praseodymium cobalt germanide PrCo2Ge2 (space group I4/mmm, #139) by r2SCAN (remark: without LO-TO splitting) → maximum zone-center phonon frequency (no LO-TO splitting) 275 cm-1
BaNb2Xe5F22 (space group Fmmm, #69) by r2SCAN (remark: without LO-TO splitting) → maximum zone-center phonon frequency (no LO-TO splitting) 674 cm-1
strontium zinc molybdenum nitride Sr2ZnMoN4 (space group Pmmn, #59) by r2SCAN (remark: has imaginary modes; without LO-TO splitting) → maximum zone-center phonon frequency (no LO-TO splitting) 925 cm-1
orthorhombic PbZrO3 by r2SCAN (remark: without LO-TO splitting) → maximum zone-center phonon frequency (no LO-TO splitting) 777 cm-1
KNaSnF6 (space group Pna21) by r2SCAN (remark: without LO-TO splitting) → maximum zone-center phonon frequency (no LO-TO splitting) 588 cm-1
chalcopyrite CuBS2 by r2SCAN (remark: without LO-TO splitting) → maximum zone-center phonon frequency (no LO-TO splitting) 653 cm-1
sodium uranium fluoride Na2UF8 (space group I4/mmm, #139) by r2SCAN (remark: has imaginary modes; without LO-TO splitting) → maximum zone-center phonon frequency (no LO-TO splitting) 576 cm-1
Ca2VO3(AsO4) (space group Cm, #8) by r2SCAN (remark: without LO-TO splitting) → maximum zone-center phonon frequency (no LO-TO splitting) 937 cm-1
Rb2ScSi4O10F (space group I4/m, #87) by r2SCAN (remark: without LO-TO splitting) → maximum zone-center phonon frequency (no LO-TO splitting) 1142 cm-1
ordered SrTe0.5Se0.5 (space group R-3m, #166) by r²SCAN+rVV10 (remark: without LO-TO splitting) → maximum zone-center phonon frequency (no LO-TO splitting) 160 cm-1
BiCdS2Br (space group C2/m) by r2SCAN (remark: without LO-TO splitting) → maximum zone-center phonon frequency (no LO-TO splitting) 303 cm-1
C4H14Cl2NO8Sm (space group P21) by r²SCAN+rVV10 (remark: without LO-TO splitting) → maximum zone-center phonon frequency (no LO-TO splitting) 3596 cm-1